Computed values

With MVS, we obtain for CrIr₅Sc₆ in No. 71 an electronic density of states near the Fermi level (within about 0.4 eV) of 0.217 states/eV per atom, a spin polarisation near the Fermi level of 23.21 % and a max. atomic spin moment m_s of 3.659 μ_B.

Calculations on BaPdSi in No. 198 with OFR2 yield an electronic density of states near the Fermi level (within about 0.4 eV) of 0.337 states/eV per atom.

With HISS, we obtain for GeSc₆Se₂Te₃ in No. 12 (in the Y₆GeTe₃Se₂ lattice) an electronic density of states near the Fermi level (within about 0.4 eV) of 0.446 states/eV per atom.

With r2SCAN meta-GGA, we obtain for Hf₂IrPdSi₂ in No. 14 an electronic density of states near the Fermi level (within about 0.4 eV) of 0.420 states/eV per atom.

With r²SCAN+rVV10, we obtain for Ni₅Pt₃Sn₄Zr₄ in No. 215 an electronic density of states near the Fermi level (within about 0.4 eV) of 0.547 states/eV per atom.

Calculations on Ru₃Ta₈Zn in No. 123 (external pressure of 4 GPa) with HSE06 hybrid DFT yield an electronic density of states near the Fermi level (within about 0.4 eV) of 0.553 states/eV per atom.

With r2SCAN meta-GGA, we obtain for AgAl₃NiPtZr₃ in No. 189 an electronic density of states near the Fermi level (within about 0.4 eV) of 0.488 states/eV per atom and a ΔE vs. P6̄ order of -0.093 meV per atom.

With r2SCAN meta-GGA, we obtain for Rh4AuMg3 in I41/amd an electronic density of states near the Fermi level (within about 0.4 eV) of 0.807 states/eV per atom.